We ran r²SCAN+rVV10 on K₃Au₃Bi₂ (space group Pmmn, no. 59) and found that its volume is 33.2 Å³/atom.